First-principles data

Compound, Symmetry, Case, Method, Remark, Result
Cu3AsS4, P-43m, +2% strain applied along the [110] axis, PET-OMat-S (machine-learned potential), -, "energy relative to the unstrained cell 1.595 meV/atom; uniaxial stress, positive in tension 1.403 GPa"
GaNiTa, F-43m, under biaxial strain of +2% in the (001) plane, TPSS, -, "energy relative to the unstrained cell 11.43 meV/atom; mean in-plane stress, positive in tension 6.008 GPa"
RuLaBa2O6, R-3, under biaxial strain of -1.5% in the (0001) plane, SevenNet-0 (machine-learned potential), not the ground state, "energy relative to the unstrained cell 3.331 meV/atom; mean in-plane stress, positive in tension -2.114 GPa"
lead hafnium oxide, R3m, "-2.25% equibiaxial strain in (0001), other strain components zero", PET-OMat-S+D3(BJ) (machine-learned potential), -, "energy relative to the unstrained cell 17.04 meV/atom; mean in-plane stress, positive in tension -8.908 GPa"
Cd4SnSe5, I-4, under biaxial strain of +2% in the (001) plane, r2SCAN, -, "energy relative to the unstrained cell 2.269 meV/atom; mean in-plane stress, positive in tension 0.582 GPa"
ordered Cd0.6Zn0.4Te, R3m, "uniaxial [11-20] strain of +3%, laterally clamped", Stillinger-Weber (force field), -, "energy relative to the unstrained cell 6.974 meV/atom; uniaxial stress, positive in tension 2.317 GPa"
Mg2SiO4, Cmc21, -1.2% biaxial strain in the (001) plane, rigid-ion Morse (force field), -, "energy relative to the unstrained cell 2.837 meV/atom; mean in-plane stress, positive in tension -4.216 GPa"
CdHgZn2Se4, P-42m, +3% shear strain between [110] and [001], MACE-MPA-0 (machine-learned potential), -, energy relative to the unstrained cell 1.891 meV/atom; shear stress 0.750 GPa
NaInSe2, P-3m1, -3% biaxial strain in the (0001) plane, PBEsol, -, "energy relative to the unstrained cell 15.54 meV/atom; mean in-plane stress, positive in tension -3.641 GPa"
Ag2Cu2TiTe4, I-42m, +1.5% biaxial strain in the (001) plane, r2SCAN+rVV10, -, "energy relative to the unstrained cell 2.242 meV/atom; mean in-plane stress, positive in tension 0.906 GPa"
TaRb2FrO4, I-42m, under biaxial strain of +2% in the (001) plane, r2SCAN+D3(BJ)-ATM, -, "energy relative to the unstrained cell 3.017 meV/atom; mean in-plane stress, positive in tension 1.040 GPa"
SnPb2CaTe4, P2/m, +1.2% strain applied along the [001] axis, PET-OMat-S (machine-learned potential), -, "energy relative to the unstrained cell 0.577 meV/atom; uniaxial stress, positive in tension 0.459 GPa"